Simulation summary

- HfZrFe₂Ir₂Al₂ [P4̄m2, no. 115]: DFT-r2SCAN nearest-neighbour Fe–Al distance 2.66 Å, nearest-neighbour Hf–Fe distance 2.66 Å, nearest-neighbour Hf–Ir distance 2.66 Å, nearest-neighbour Ir–Al distance 2.66 Å, nearest-neighbour Zr–Fe distance 2.67 Å
- Rb₂LaAtO₆ [R3̄m, no. 166]: DFT-r2SCAN nearest-neighbour At–O distance 1.99 Å, nearest-neighbour La–O distance 2.29 Å, nearest-neighbour Rb–O distance 2.82 Å
- C₁₃H₁₀O₄S₂ [P2₁/m, no. 11]: r2SCAN+rVV10 nearest-neighbour C–H distance 1.08 Å, nearest-neighbour C–O distance 1.21 Å, nearest-neighbour C–C distance 1.38 Å, nearest-neighbour O–S distance 1.45 Å, nearest-neighbour C–S distance 1.70 Å
- SrMg₂Ag₂Ga₂ [R3̄m, no. 166]: DFT-r2SCAN nearest-neighbour Ag–Ga distance 2.63 Å, nearest-neighbour Mg–Ag distance 2.85 Å, nearest-neighbour Sr–Ga distance 3.44 Å
- La₂Cd₂SbPO₂ [P4mm, no. 99]: DFT-r2SCAN nearest-neighbour La–O distance 2.41 Å, nearest-neighbour Cd–P distance 2.70 Å, nearest-neighbour Cd–Sb distance 2.89 Å
- C₁₂H₂₂Cl₂MgN₁₀O₆ [P1̄, no. 2]: r2SCAN+rVV10 nearest-neighbour Mg–O distance 2.06 Å, nearest-neighbour H–Cl distance 2.07 Å
- Pd₆Au₂BP [R3̄, no. 148]: DFT-r2SCAN nearest-neighbour Pd–B distance 2.08 Å, nearest-neighbour Pd–P distance 2.42 Å, nearest-neighbour Au–P distance 2.55 Å
- LaYPd₅Si₂ [P4/mmm, no. 123]: DFT-r2SCAN nearest-neighbour Si–Si distance 2.33 Å, nearest-neighbour Pd–Si distance 2.42 Å, nearest-neighbour La–Pd distance 2.97 Å, nearest-neighbour Y–Pd distance 3.17 Å
- La₂B₂C₃ [C2/m, no. 12]: DFT-r2SCAN nearest-neighbour B–C distance 1.42 Å, nearest-neighbour La–C distance 2.54 Å
- NiCrTeO₆ [P3̄1c, no. 163]: r2SCAN+U nearest-neighbour Cr–O distance 1.92 Å, nearest-neighbour Te–O distance 1.93 Å, nearest-neighbour Ni–O distance 2.11 Å
- YbPd₅Ga₂ [I4/mmm, no. 139]: DFT-r2SCAN nearest-neighbour Pd–Ga distance 2.56 Å, nearest-neighbour Yb–Pd distance 2.92 Å
- NiPt₅Se₁₂ [C2/m, no. 12]: r2SCAN+rVV10 nearest-neighbour Ni–Se distance 2.41 Å, nearest-neighbour Pt–Se distance 2.50 Å
- Ca₄Pd₂Pt [R3̄m, no. 166]: DFT-r2SCAN nearest-neighbour Ca–Pd distance 2.98 Å, nearest-neighbour Ca–Pt distance 3.00 Å
- NaMg4Bi3 [R-3m]: r2SCAN+rVV10 nearest-neighbour Mg–Bi distance 2.82 Å, nearest-neighbour Na–Bi distance 3.34 Å
- Ni₄Ga₃Ge [R3, no. 146]: DFT-r2SCAN nearest-neighbour Ni–Ge distance 2.34 Å, nearest-neighbour Ni–Ga distance 2.41 Å
- Zr₃NbFe₄ [P4/mmm, no. 123]: DFT-r2SCAN nearest-neighbour Nb–Fe distance 2.66 Å, nearest-neighbour Zr–Fe distance 2.73 Å
- half-Heusler NbCoGe: DFT-r2SCAN nearest-neighbour Co–Ge distance 2.46 Å, nearest-neighbour Nb–Co distance 2.46 Å
- Cs₂KGeBr₅ [Cmc2₁, no. 36]: r2SCAN+rVV10 nearest-neighbour Ge–Br distance 2.50 Å, nearest-neighbour K–Br distance 3.21 Å, nearest-neighbour Cs–Br distance 3.52 Å
- Fe₂Ni [P3̄m1, no. 164]: DFT-r2SCAN nearest-neighbour Fe–Ni distance 2.51 Å
- Cu₂O(SeO₃)₂ [Pba2, no. 32]: r2SCAN+rVV10 nearest-neighbour Se–O distance 1.71 Å, nearest-neighbour Cu–O distance 1.81 Å
- CsPbInBr₆ [P312, no. 149]: r2SCAN+rVV10 nearest-neighbour In–Br distance 2.69 Å, nearest-neighbour Pb–Br distance 3.02 Å, nearest-neighbour Cs–Br distance 3.55 Å
- Zr₂NiPdCu₂Ga₂ [P4̄m2, no. 115]: DFT-r2SCAN nearest-neighbour Zr–Cu distance 2.65 Å, nearest-neighbour Zr–Ni distance 2.65 Å, nearest-neighbour Cu–Ga distance 2.66 Å, nearest-neighbour Ni–Ga distance 2.66 Å, nearest-neighbour Pd–Ga distance 2.72 Å
- LiTl₂AgSe₂ [Ibam, no. 72]: r2SCAN+rVV10 nearest-neighbour Li–Se distance 2.58 Å, nearest-neighbour Ag–Se distance 2.74 Å, nearest-neighbour Tl–Se distance 3.23 Å
- Cs₂LaCeS₄ [P2/m, no. 10]: r2SCAN+rVV10 nearest-neighbour Ce–S distance 2.89 Å, nearest-neighbour La–S distance 2.91 Å, nearest-neighbour Cs–S distance 3.51 Å